{"formula": "Zn3Cu2Ca", "sg": "P6/mmm", "case": "Y_Ca defect, 1 in 6", "xc": "HSEsol", "density of states within about 0.4 eV of the Fermi level [states/eV per atom]": 0.379}
{"formula": "VPtSe3Te", "sg": "Pm", "xc": "rVV10", "density of states within about 0.2 eV of the Fermi level [states/eV per atom]": 0.327, "spin polarisation near the Fermi level [%]": 48.63, "largest spin moment on one atom [μB]": 1.115}
{"formula": "Pt2Hf3Sc", "case": "(110)-oriented film, about 8 Å thick (on the ordered crystal's own axes), with Li for the outermost Sc", "xc": "HSE06", "density of states within about 0.2 eV of the Fermi level [states/eV per atom]": 0.525}
{"formula": "σ-nickel(II) pyrophosphate (010)", "sg": "P21/c", "case": "14.7 Å film", "xc": "HSE06", "remark": "not the ground state", "mean distance to the nearest neighbour [Å]": 1.612, "distance between the film's outermost nuclei [Å]": 14.05, "shortest distance between two atoms [Å]": 1.513}
{"formula": "Ga2InP3", "sg": "R3", "case": "P_Ga (q = 0) defect (site 1 of 2), 24-atom cell, from the pure elements", "xc": "PET-MAD-S 1.6 (machine-learned potential)", "formation energy [eV]": 2.43}
{"formula": "Zn3La2Ba (110)", "sg": "P4/mmm", "case": "10.7 Å film", "xc": "PBEsol", "surface energy [J/m²]": 0.71}
{"formula": "VTiO4", "sg": "P-1", "xc": "EV93", "largest spin moment on one atom [μB]": 0.950}
{"formula": "AgPtZr4", "sg": "P4/mmm", "case": "Al_Pt defect, 1 in 4", "xc": "PET-OMat-S (machine-learned potential)", "substitution energy [eV]": 1.66}
{"formula": "hexagonal LaH3O3", "case": "O_i (q = 0) defect, 28-atom cell", "xc": "HSE06", "theoretical widest gap near the Fermi level [eV]": 5.603, "theoretical gap between filled and empty levels [eV]": 5.603}
{"formula": "PtCoO2", "sg": "R-3m", "case": "F substituting for O, 1 in 14", "xc": "r2SCAN+rVV10", "density of states within about 0.4 eV of the Fermi level [states/eV per atom]": 0.333}
{"formula": "FeCo", "sg": "P-6m2", "case": "Al_Fe defect, 1 in 18", "xc": "r2SCAN", "lattice constant a [Å]": 2.483, "lattice constant c [Å]": 4.296, "mean distance from the doped site to its 12 nearest neighbours [Å]": 2.529, "change in volume per atom [%]": 0.856}
{"formula": "Hf2Te3", "sg": "R-3", "xc": "r2SCAN", "density of states within about 0.2 eV of the Fermi level [states/eV per atom]": 0.404}
{"formula": "CdMgS2 (010)", "sg": "Pna21", "case": "4.1 Å film", "xc": "HSE12", "theoretical band gap [eV]": 4.21}
{"formula": "Pt2W", "sg": "P6/mmm", "xc": "PBEsol", "density of states within about 0.4 eV of the Fermi level [states/eV per atom]": 0.704}
{"formula": "Gd2Au2Sn", "sg": "P4/mbm", "case": "(100) surface, 3.9 Å film", "xc": "SevenNet-0 (machine-learned potential)", "surface energy [J/m²]": 0.90}
{"formula": "Li2RbF3 (100)", "sg": "I4/mmm", "case": "9.6 Å film", "xc": "WC", "ionization potential [eV]": 6.77}